Calculations on CuSiO₃ (P1̄, triclinic) with r2SCAN+U yield a heat of formation of -2.15 eV/atom.

Calculations on YZrIrO₆ (Pca2₁, orthorhombic) with r2SCAN+rVV10 yield a heat of formation of -2.67 eV/atom.

Calculations on BaPd2Si2 (I4/mmm) with r2SCAN yield a heat of formation of -0.68 eV/atom.

Calculations on Rh₂Pd₃Bi₄ (Pmmn, orthorhombic) with r2SCAN+rVV10 yield a heat of formation of -0.20 eV/atom.

Calculations on Sb₂SiSe₅ (C2/m, monoclinic) with r2SCAN+rVV10 yield a heat of formation of -0.34 eV/atom.

With r2SCAN+rVV10, we obtain for Zn₃Sb₂P₄ (P1̄, triclinic) a heat of formation of -0.16 eV/atom.

With r2SCAN+rVV10, we obtain for YAu₃P₂ (C2/c, monoclinic) a heat of formation of -0.58 eV/atom.

With r2SCAN, we obtain for Pd₃Si (I4̄, tetragonal) a heat of formation of -0.58 eV/atom. Measurements on Pd3Si (Pnma) find a formation enthalpy of -253 kJ/mol (298 K).

Calculations on Bi₄OTe₃IF₃ (P3m1, trigonal) with r2SCAN yield a heat of formation of -1.11 eV/atom.

With PBEsol, we obtain for TiTaCo6 (Fm-3m) a heat of formation of -0.28 eV/atom.

Calculations on LaVO₃ (Pnma, orthorhombic) with r2SCAN+U yield a heat of formation of -3.27 eV/atom.

Calculations on ZnGeSiO₅ (C2/c, monoclinic) with r2SCAN+rVV10 yield a heat of formation of -2.25 eV/atom.

With r2SCAN, we obtain for Ca₄Ga₅As (R3̄m, rhombohedral) a heat of formation of -0.57 eV/atom.

With r2SCAN, we obtain for YFeGe (P4/nmm) a heat of formation of -0.56 eV/atom.

With r2SCAN+U, we obtain for Mn₆AlVO₁₆ (Fmmm, orthorhombic) a heat of formation of -2.05 eV/atom.

With r2SCAN+rVV10, we obtain for LaAl3Te6 (P4/ncc) a heat of formation of -0.85 eV/atom.

With r2SCAN+rVV10, we obtain for K5HfO3N (Pbca) a heat of formation of -1.60 eV/atom.

With r2SCAN, we obtain for Sc₂Ge₅ (C2/m, monoclinic) a heat of formation of -0.42 eV/atom.

With r2SCAN, we obtain for NbWS4 (P-6m2) a heat of formation of -1.04 eV/atom.

Calculations on ZnZrO₃ (R3̄, rhombohedral) with r2SCAN yield a heat of formation of -2.77 eV/atom.

With r2SCAN+rVV10, we obtain for Ag₂CuO(SeO₃) (P1̄, triclinic) a heat of formation of -0.60 eV/atom.

With r2SCAN+U+rVV10, we obtain for V₂MoO₇ (P2₁/c, monoclinic) a heat of formation of -2.22 eV/atom.

Calculations on IrCuSi2 (P-6m2) with r2SCAN yield a heat of formation of -0.29 eV/atom.

With r2SCAN, we obtain for K2Ag (P6/mmm) a heat of formation of 0.22 eV/atom.